With hybrid DFT (HSE06), we obtain for HfMgCu2O4 (No. 10) a computed minimum vertical gap between the valence and conduction bands of 3.40 eV.
Calculations on GaAsHI (P3m1) with HSE06+D3 yield a computed band gap of 1.21 eV.
With DFT (r2SCAN), we obtain for ordered Ge0.5Si0.5O2 (No. 65) (temperature: 300) a lattice thermal conductivity along [001] at 300 K obtained by solving the BTE with r2SCAN force constants of 68.05 W/(m·K).
Calculations on YBeB (P-6m2) with DFT (r2SCAN) yield a net magnetic moment μ of 0.11 μB per atom.
Calculations on Mn2MgLiGeAs (No. 129) with r2SCAN+DMFT at 600 K with no U on the anions and a fixed double counting yield a DMFT-calculated visible light transmission (VLT) through a 10 nm metal layer of 37 %, a paramagnetic gap from the DMFT optics calculation of 0.0 eV, a DMFT optical spectral weight below 0.5 eV relative to band theory of 63 %, a DMFT-calculated linear absorption coefficient for 5000 nm light of 13.3 per μm, a DMFT reflectance at 5000 nm of 68 % and an α_sol (flat surface, DMFT) of 56 %.
With DD-r2SCANH with spin-orbit coupling, we obtain for BaSnF6 (R-3) a smallest vertical gap relative to the band gap E_g, both from DD-r2SCANH of 0.03 eV.
Calculations on AlCo4Fe5 (No. 160) with phonons alone in PBEsol, with the spins held in order, at 300 K yield a phonon-limited electron mean free path at 300 K of 32.5 nm and a ρ_ph(300 K) of 5.59 uOhm cm.
Calculations on the BiAlGaInSb2 (01-14) surface (No. 156) with DFT (r2SCAN) yield a surface energy σ of 0.48 J/m^2.